Computed values

* Ta4MnC3 (P63/mmc), no spin: DFT (r2SCAN) formation enthalpy -0.41 eV atom⁻¹
* SrMg₂Ge (strontium magnesium germanide) (No. 194): DFT (r2SCAN) formation enthalpy -0.23 eV atom⁻¹
* MnFe₃B₅ (manganese iron boride) (No. 63): DFT (r2SCAN) formation enthalpy -0.26 eV atom⁻¹
* Nb₂N₃ (niobium nitride) (No. 115): DFT (r2SCAN) formation enthalpy -1.11 eV atom⁻¹
* SrBiNbO5 (Cm): DFT (r2SCAN) formation enthalpy -2.58 eV atom⁻¹
* Sr₂AlIrS₅ (strontium aluminum iridium sulfide) (No. 13): DFT (r2SCAN) formation enthalpy -1.54 eV atom⁻¹
* Na2MnCoH6 (Fm-3m): DFT (r2SCAN) formation enthalpy -0.17 eV atom⁻¹
* In₃O₄ (indium oxide) (No. 1): DFT (r2SCAN) formation enthalpy -1.62 eV atom⁻¹
* Na₆Li₆Hf₄Ti₃S₁₈ (No. 2): DFT (r2SCAN) formation enthalpy -1.59 eV atom⁻¹
* CuIn₃Te₅ (copper indium telluride) (No. 9): r²SCAN+rVV10 formation enthalpy -0.39 eV atom⁻¹
* Ag2InAlO4 (C2/m): DFT (r2SCAN) formation enthalpy -1.67 eV atom⁻¹
* LaAl4Si3 (Cmcm): DFT (PBEsol) formation enthalpy -0.23 eV atom⁻¹
* V₈C₇ (vanadium carbide) (No. 141), NSP calculation: DFT (r2SCAN) formation enthalpy -0.61 eV atom⁻¹
* BiSc₃O₆ (bismuth scandium oxide) (No. 7): r²SCAN+rVV10 formation enthalpy -3.23 eV atom⁻¹
* LaScSiO₅ (No. 15): DFT (r2SCAN) formation enthalpy -3.55 eV atom⁻¹
* BeGa₂Te₂ (beryllium gallium telluride) (No. 166): r²SCAN+rVV10 formation enthalpy -0.19 eV atom⁻¹